Simulation summary

Compound & System & Method & Remark & Result \\
\hline
(10$\bar{1}$0) 180° domain wall in wurtzite MgSe & the zigzag inversion boundary IDB* & DFT-PBEsol & not checked against measurements & E$_{DW}$ 72.6 mJ/m²; Peierls barrier of the domain wall per unit area 162.5 mJ/m²; polarization change across the domain wall 99.9 μC/cm² \\
amorphous InGaZnO$_4$ quenched at 270 K/ps & In atom (bonded to 6 O; to 5 O without the defect; 2.48 Å from the defect) at interstitial H (charge -1; as a hydroxyl; nearest metals Zn at 2.3 Å, In at 2.5 Å, In at 2.6 Å, In at 2.7 Å and In at 2.9 Å) & DFT-r2SCAN & such values missed their lab check, which had only other elements; a learned potential made the glass; metals trap two of the electrons, and in HSE06 such forms are almost never as stable as charge +1 & C_Q(¹¹⁵In) 153 MHz; asymmetry parameter η of the electric field gradient tensor 0.82 \\
densified vitreous SiO$_2$ & one HF molecule, at one cell's bottleneck, in a ring of 10 Si and 10 O atoms, centred 2.1 Å from the nearest atom of the undisturbed glass, closest contact H to O 1.61 Å, at the transition state & r2SCAN+rVV10 & the glass is a bond-switching model & largest harmonic wavenumber of the guest species with the host immobilized 3500 cm⁻¹; 2nd highest harmonic normal-mode frequency of the gas species with the glass network fixed 790 cm⁻¹; 3rd highest guest harmonic frequency in the frozen-host approximation 610 cm⁻¹; 4th highest harmonic frequency of the guest (host atoms fixed) 330 cm⁻¹; 5th highest harmonic frequency of the guest (host atoms fixed) 190 cm⁻¹ \\
an isolated pair of neutral Br and Te atoms & lowest electronic state found & scalar-relativistic r2SCAN & - & energy of the next electron configuration found above the lowest at 0.8 Å separation 0.85 eV \\
orthorhombic Hf0.5Zr0.5O2(100) on amorphous SiO2 & Zr atom (bonded to 7 O at 2.06 to 2.39 Å and 1 H at 2.15 Å; bonded to the added H; 6.1 Å into the orthorhombic Hf0.5Zr0.5O2 from the interface) at interstitial H (charge -1; 4.1 Å into the orthorhombic Hf0.5Zr0.5O2 from the interface) in a stack & DFT-HSE06 & one small model of the interface; the alloy is an ordered stand-in & ground-state Zr partial charge from intrinsic atomic orbitals 1.57 e \\
amorphous In-Ga-O with In:Ga = 1:5 & Ga atom (bonded to 4 O; to 5 O without the defect; 2.17 Å from the defect) at an O vacancy (charge 0; the missing O was bonded to 3 Ga; nearest metals Ga at 1.5 Å, Ga at 1.6 Å, Ga at 2.2 Å, Ga at 3.5 Å and Ga at 3.9 Å) & DFT-r2SCAN & such values missed their lab check; a learned potential made the glass & ⁷¹Ga C_Q -12.8 MHz; asymmetry parameter η of the electric field gradient tensor 0.80 \\
amorphous Ga-Zn-O with Ga:Zn = 1:2 & Zn atom (with a share of the trapped electrons; neighbours O at 1.97, 2.02 and 2.18 Å; nearest metal Zn at 2.45 Å; 1.6 Å from the defect) at an O vacancy holding one H (charge -1; as H on metal; the missing O was bonded to 1 Ga and 3 Zn; nearest metals Zn at 1.5 Å, Zn at 1.6 Å, Zn at 1.8 Å, Zn at 2.0 Å and Zn at 3.3 Å) & LAK ΔSCF on r2SCAN geometries & not checked against measurements; a learned potential made the glass; metals trap two of the electrons, and in HSE06 such forms are almost never as stable as charge +1; without the cell's charged background, about 0.2 eV higher per unit of positive charge & Zn 2p binding energy relative to the average for zinc in the defect-free film 0.22 eV \\
Cl$_2$ on fluorinated wurtzite ZnO(10$\bar{1}$0), surface F density 11.9 × 10¹⁴ cm⁻² & coverage 0.75 per nm², intact & r2SCAN+rVV10 & not checked against measurements; the surface is metastable, as it has a lower form & adsorption energy (negative if bound) -0.45 eV \\